Computed values

| Compound | Symmetry | Method | Remark | Result |
|---|---|---|---|---|
| Mg2Y3Al intermetallic | #164 | r2SCAN+SOC | - | atomic volume 26 Å³/atom |
| ordered Mo0.25W0.75S3 | #75 | TM | doubtful: it includes the strain energy of another functional's geometry | heat of formation -0.3 eV atom⁻¹ |
| ScAlTa2O8 (scandium aluminum tantalum oxide) | #65 | RS-DDH | - | computed electronic band gap 4.3 eV |
| NiZnTe (nickel zinc telluride) | #129 | DFT-PBEsol | - | ρ0λ along c 38.88 10⁻¹⁶ Ω m² |